Calculated properties

When the (100) face of ordered BaSe<sub>0.8</sub>Te<sub>0.2</sub> (space group Immm, No. 71) (slab thickness = 4.7 Å) is calculated with HSE06, the specific surface energy is 0.45 J m⁻². We ran TM on a neutral vacancy on the S sublattice (site 3 of 4) in TaTi<sub>2</sub>SnS<sub>8</sub> (space group C2/m, No. 12) (24-atom host supercell) and found that its electronic density of states near the Fermi level (within about 0.4 eV) is 0.390 states/eV per atom. We ran HSE06 on a neutral Se-on-Sn antisite defect (next to 4 S and 2 Se) in PbSnSSe (space group P2/m, No. 10) (32-atom host supercell) and found that its calculated E<sub>LUMO</sub> − E<sub>HOMO</sub> is 0.000 eV. When the (110) surface of Hf2NbAg (space group P4/mmm) (7.1 Å film) is calculated with r2SCAN+D3(BJ)+SOC, the work function Φ is 4.23 eV. We ran PBEsol+SOC on the (010) face of Fe<sub>2</sub>P<sub>2</sub>O<sub>7</sub> (space group C2/m, No. 12) (slab thickness = 4.0 Å) and found that its max. atomic spin moment m<sub>s</sub> is 3.502 Bohr magnetons and its maximum on-site orbital magnetic moment (absolute value) is 0.053 Bohr magnetons. We ran r2SCAN on Pd substituting for Ni in SrRuNiSi<sub>2</sub> (space group I-4m2, No. 119) (sublattice concentration 1/5) and found that its substitution energy E<sub>sub</sub> is -0.50 eV. We ran r2SCANh on Rb substituting for K (6-fold site) in K<sub>2</sub>NaBP<sub>2</sub> (space group C2/m, No. 12) (sublattice concentration 1/12) and found that its calculated largest E<sub>g</sub> near the Fermi energy is 2.640 eV and its calculated E<sub>LUMO</sub> − E<sub>HOMO</sub> is 2.640 eV. We ran r2SCAN on the (110) face of Sc<sub>3</sub>HfCu<sub>2</sub> (space group P4mm, No. 99) (slab thickness = 9.0 Å) and found that its net magnetic moment μ is 0.19 Bohr magnetons per atom. We ran HSE06 on Pd substituting for Rh (next to 11 Nb and 3 Rh) in Nb13Rh3 (space group Amm2) (1 in 6) and found that its substitution energy E<sub>sub</sub> is 0.61 eV. When the (100) face of MgSn<sub>2</sub>Sb<sub>2</sub> (space group Cmc2<sub>1</sub>, No. 36) (slab thickness = 9.5 Å) is calculated with LDA, the electronic density of states near the Fermi level (within about 0.2 eV) is 0.263 states/eV per atom. We ran optPBE-vdW on HfIr<sub>6</sub>Si<sub>4</sub> (space group P-6m2, No. 187) and found that its electronic density of states near the Fermi level (within about 0.4 eV) is 0.388 states/eV per atom. We ran optB86b-vdW on permingeatite (Cu<sub>3</sub>SbSe<sub>4</sub>) and found that its electronic density of states near the Fermi level (within about 0.4 eV) is 0.381 states/eV per atom. When Bi substituting for Ge in orthorhombic CuGeO<sub>3</sub> (x_Bi = 25%) is calculated with AM05 (remark: not the ground state; doubtful: the moment doesn't fit the electron count, so bands are partly filled on this k-mesh), the total magnetization of the cell is 1.239 Bohr magnetons and the max. atomic spin moment m<sub>s</sub> is 0.195 Bohr magnetons. We ran r2SCAN+D3(BJ) on La2SiBr2 (space group C2/m) and found that its isotropic shear modulus μ (Hill approximation) is 14.49 GPa, its E<sub>Hill</sub> is 36.40 GPa and its Poisson's ratio from the Hill-averaged bulk and shear moduli is 0.256. When Sc substituting for Y in LaY2In9 (space group P4/mmm) (1 in 4) is calculated with HSE06, the substitution energy E<sub>sub</sub> is 0.63 eV. We ran r2SCAN on the (11-20) face of Ti<sub>4</sub>AlSnC<sub>2</sub> (space group P-6m2, No. 187) (slab thickness = 7.7 Å) and found that its work function Φ is 3.47 eV. We ran PBEsol+U on the (010) face of double perovskite La<sub>2</sub>ZnTiO<sub>6</sub> (slab thickness = 11.2 Å) (remark: doubtful: it includes the strain energy of another functional's geometry) and found that its specific surface energy is 1.27 J m⁻². We ran PBEsol on the (100) face of LaCN<sub>2</sub>F (space group Cmcm, No. 63) (slab thickness = 3.8 Å) and found that its CBM depth below vacuum is 2.99 eV. We ran optB86b-vdW on the (100) face of Hf<sub>2</sub>In<sub>5</sub> (space group P4/mbm, No. 127) (slab thickness = 15.3 Å) (remark: doubtful: it includes the strain energy of another functional's geometry) and found that its specific surface energy is 1.39 J m⁻². When V substituting for Ti in SnB2TiO6 (space group R-3) (1 in 4) is calculated with r2SCAN, the total magnetization of the cell is 1 Bohr magnetons and the max. atomic spin moment m<sub>s</sub> is 0.983 Bohr magnetons. When Cd substituting for Cu in a sheet of CuC<sub>4</sub>N<sub>2</sub>H<sub>4</sub>Cl<sub>2</sub> (sublattice concentration 1/4) is calculated with HSE06, the lattice parameter a is 3.833 Å, the unit-cell edge length b is 7.017 Å, the out-of-plane distance between the outermost atoms is 4.101 Å, the mean dopant-site bond length (CN = 2) is 2.324 Å and the ΔA<sub>atom</sub>/A<sub>atom</sub> is 1.975 %. We ran LDA on the (001) surface of RhCo2 (space group P4/nmm) (10.4 Å film) (remark: doubtful: it includes the strain energy of another functional's geometry) and found that its specific surface energy is 3.05 J m⁻². We ran PBEsol on the (10-10) face of ZrCrGe (space group P-62m, No. 189) (slab thickness = 11.7 Å) and found that its net magnetic moment μ is 0.63 Bohr magnetons per atom. When ZrTa<sub>2</sub>WC<sub>4</sub> (space group C2/m, No. 12) is calculated with r2SCAN, the electronic density of states near the Fermi level (within about 0.4 eV) is 0.344 states/eV per atom, the isotropic shear modulus μ (Hill approximation) is 205.8 GPa, the E<sub>Hill</sub> is 507.2 GPa, the Poisson's ratio from the Hill-averaged bulk and shear moduli is 0.233, the aggregate compressional wave velocity V<sub>P</sub> is 6.854 km/s and the isotropic aggregate V<sub>S</sub> is 4.046 km/s.